Within ωB97M-V//ωB97X-D3(BJ), the gas-phase dissociative ionization e⁻ + Hf(OMe)3(SMe) → Hf(OMe)3 + SMe⁺ (rearranged) + 2 e⁻ (remark: not checked against measurements) is found to have a thermochemical threshold energy at 0 K of 11.75 eV.
Within PBE0-D3(BJ)//ωB97X-D3(BJ), dissociative ionization of gaseous Cr(CO)₅(PF₃) by electron impact to give Cr(CO)₄(PF₃) + CO⁺ + 2 e⁻ (remark: not checked against measurements) is found to have a thermochemical threshold energy at 0 K of 15.93 eV.